DFT results

1. (10-10) SnCoF<sub>6</sub> surface [R-3], film thickness 4.5 Å: GGA-PBEsol magnetization M 0.4 μB per atom
2. FeAs, (001) film, about 9 Å thick, with P for the outermost As: HSE magnetization M 1.1 μB per atom
3. CeSF [P4/nmm]: HSE12s (remark: doubtful: the run may have ended in a false, metastable or unconverged electronic or spin state) magnetization M 0.3 μB per atom
4. (311) L12 GaFe<sub>3</sub> surface, film thickness 5.4 Å: r²SCAN magnetization M 2.0 μB per atom
5. EuPdP [P63/mmc]: PBEsol+U+SOC magnetization M 2.2 μB per atom
6. (100) PdMnYSi<sub>2</sub> surface [I-4m2], film thickness 6.0 Å: HSE magnetization M 0.9 μB per atom
7. (100) FeCaO<sub>2</sub>Cl surface [C2/m], film thickness 4.7 Å: HSE (remark: not the ground state) magnetization M 0.6 μB per atom
8. V<sub>3</sub>TiO<sub>8</sub> [Immm]: r²SCAN magnetization M 0.2 μB per atom
9. Co<sub>2</sub>TiSe<sub>3</sub> [P2<sub>1</sub>/m]: r²SCAN magnetization M 0.6 μB per atom
10. WMo2Cr [F-43m]: HSEsol (remark: doubtful) magnetization M 0.0 μB per atom
11. (100) NbTiO<sub>4</sub> surface [Pmma], film thickness 5.8 Å: HSE magnetization M 0.1 μB per atom
12. SrCo2PAs [I4mm], (100) surface, 7.6 Å film: GGA-PBEsol magnetization M 0.0 μB per atom
13. (11-20) Ni<sub>3</sub>Pt<sub>3</sub>Co surface [R3m], film thickness 4.0 Å: r²SCAN magnetization M 0.9 μB per atom
14. (11-20) Fe<sub>2</sub>LaSi surface [R-3m], film thickness 8.1 Å: HSE magnetization M 1.2 μB per atom
15. (100) o-MnErO<sub>3</sub> surface, film thickness 8.2 Å: GGA-PBEsol (remark: doubtful) magnetization M 0.9 μB per atom
16. (11-20) AgNiF<sub>2</sub> surface [R-3m], film thickness 4.4 Å: r²SCAN magnetization M 0.4 μB per atom
17. (010) SnBi<sub>2</sub>FeO<sub>6</sub> surface [P2<sub>1</sub>/c], film thickness 9.0 Å: HSE magnetization M 0.4 μB per atom
18. FeMn<sub>4</sub>Ti<sub>5</sub> [P4/mmm]: BEEF-vdW magnetization M 0.3 μB per atom
19. Au<sub>2</sub>PdCr [P4/mmm]: optB86b-vdW magnetization M 1.0 μB per atom
20. (100) PdFeP surface [P4/nmm], film thickness 10.8 Å: rev-vdW-DF2 magnetization M 0.3 μB per atom
21. Ni<sub>2</sub>MnS<sub>6</sub> [C2/m], ultrathin sheet, thickness of 2 layers: HISS magnetization M 0.3 μB per atom
22. Mn6Co5Ni [Immm]: r²SCAN+rVV10 magnetization M 2.1 μB per atom
23. (111) Tl<sub>3</sub>Eu surface [Pm-3m], film thickness 8.2 Å: EV93 magnetization M 1.9 μB per atom
24. orthorhombic LuFeO3 [Pnma]: r²SCAN magnetization M 1.0 μB per atom; vs measured: saturation moment per atom = 0.0108 μB (orthoferrite, in a saturating field, weak ferromagnetic moment of canted antiferromagnet)